First-principles data

CuPd(110) deposited on paratellurite-type TeO2(101); r²SCAN+rVV10 (remark: this method failed its lab check); interfacial work of separation: 1.06 J/m^2; work of adhesion (limited to the metal's work of cohesion): 1.06 J/m^2; Young's contact angle: 117 °